DFT results

Compound  Symmetry  System  Method  Remark  Result
trigonal ordered CdSe0.5Te0.5  #156  neutral vacant tellurium site, 36-atom cell  DFT (r2SCAN)  -  calculated widest gap in the density of states around EF 1.026 eV; calculated occupied-unoccupied gap 1.026 eV
trigonal TiAsCl  #156  two-dimensional crystal, 3 layers  DFT-PBEsol  doubtful  ionisation energy 5.0 eV
tetragonal yttrium orthovanadate  #141  neutral vacant vanadium site, 36-atom cell  DFT (r2SCAN)  -  mean outward relaxation of the nearest neighbours around the defect -0.450 Å; maximum change in position of a host atom 1.736 Å
Mg2SnBr6  C2/m  sheet, 2 layers  r2SCAN+D3(BJ)  -  ionisation energy 6.5 eV